Computed values

## CoRhAl (#156), (11-20) facet, 4.0-Å-thick slab
SevenNet-0 (machine-learned potential) results
surface energy γ: 1.73 J/m2

## AgTaS3 (#63), P on the S site (4-fold site), 5.56% P-doped
DFT-PBE results
remark: doubtful
N(E) within ~0.4 eV of EF: 0.148 states/eV per atom

## Ga8TeSe3S4, sheet
DFT-r2SCAN results
theoretical Eg: 2.42 eV

## 3R-GaSe, 2D slab, layer count 1
vdW-DF-cx results
remark: doubtful: it includes the strain energy of another functional's geometry
enthalpy of formation: -0.53 eV per atom

## Mg2Sc (#194), Ag on the Mg site, 1 of 16 replaced
DFT-r2SCAN results
substitution energy: -0.05 eV

## AlN (P-6m2), sheet, 4 layers
HSE06@PBE results
remark: doubtful
CBM depth below vacuum: 2.98 eV
expt.: AlN (P63mc): electron affinity = 1.9 eV

## Zn7S4Se2Te (#160), In on the Zn site (site 5 of 7), 1 of 21 replaced
r2SCAN+D4 results
substitution energy: 1.91 eV

## YNbO4 (P2/c), (001) surface, 8.0 Å film
PBE0@PBE results
IP: 8.79 eV